VS2Cl2 in P-1 / HSE06 hybrid DFT / calculated band gap 2.57 eV
BiRuSe in P21/c / r²SCAN+rVV10 / calculated band gap 0.51 eV
TmCu4Al8 in I4/mmm / r2SCAN meta-GGA (remark: 4f levels left out) / calculated band gap 0.00 eV
ScTi2PtN in Cmcm, orthorhombic / r2SCAN meta-GGA / calculated band gap 0.00 eV
Sc31VAg32 in Im-3m, cubic / r2SCAN meta-GGA / calculated band gap 0.00 eV
Y8Sc7O20(AsO4) in P-1, no spin / r²SCAN0 / calculated band gap 4.94 eV
Sr2VN3 in C2/c, monoclinic / HSE06 hybrid DFT / calculated band gap 2.58 eV
monoclinic NiWO4 / r²SCAN+U / calculated band gap 3.15 eV [lab value: band gap 2.97 eV (wolframite)]
Sc3Te in Cmcm, orthorhombic / r²SCAN+rVV10 / calculated band gap 0.00 eV
Sc17HfB36 in R-3m / r2SCAN meta-GGA / calculated band gap 0.00 eV
Er2TeO6 in P42/mnm / HSE06 hybrid DFT (remark: 4f levels left out) / calculated band gap 4.80 eV
Ca13Nb3Si8O36 in P1, triclinic / HSE06 hybrid DFT / calculated band gap 2.05 eV
Rb16Hg7PdF32 in P4/mmm, tetragonal / r²SCAN0 / calculated band gap 4.40 eV
4H-BaRhO3 in P63/mmc, hexagonal / r2SCAN meta-GGA / calculated band gap 0.00 eV
Mg2Al2Se4S in P3m1, trigonal / r²SCAN+rVV10 / calculated band gap 1.91 eV
K2CuNbS4 in Fddd, orthorhombic / DD-r²SCANH with spin-orbit coupling / calculated band gap 3.81 eV
Pu2Al3Ge in R-3m / r2SCAN meta-GGA / calculated band gap 0.00 eV
Sr2O(CN2) in R-3m / G0W0 with spin-orbit coupling / calculated band gap 5.87 eV
Pb23Sn8VTe32 in Cm, monoclinic / HSE06 hybrid DFT / calculated band gap 0.36 eV
GdB2O4(OH) in P21/c, monoclinic / HSE06 hybrid DFT / calculated band gap 6.81 eV
Hg2BeTe3 in Cc, monoclinic / HSE06 hybrid DFT / calculated band gap 1.16 eV
PbSn(BO3)2 in R-3, rhombohedral / HSE06 hybrid DFT / calculated band gap 4.90 eV
Sr4CdO5 in I4/m, tetragonal / HSE06 hybrid DFT / calculated band gap 3.68 eV
CrTi2O5 in C2/c / HSE06 hybrid DFT / calculated band gap 1.57 eV
Ca3Ga3N5 in P-1, triclinic / G0W0 with spin-orbit coupling / calculated band gap 3.14 eV
Cu2MgSiSe4 in I-4, no spin / HSE06 hybrid DFT / calculated band gap 2.20 eV
GeI2F2 in C2/c, monoclinic / HSE06 hybrid DFT / calculated band gap 3.57 eV
Na2CuTaSe4 in C2/c / DD-RSH-CAM with spin-orbit coupling / calculated band gap 3.53 eV
NaBa2IO6 in Fm-3m / HSE06 hybrid DFT / calculated band gap 4.52 eV
ThHf2N4 in Cmcm / r²SCANh / calculated band gap 0.51 eV
Ti2Sn3O10 in P42/mnm, tetragonal / r2SCAN meta-GGA / calculated band gap 2.50 eV
Ba6CeO8 in Fm-3m / HSE06 hybrid DFT / calculated band gap 4.13 eV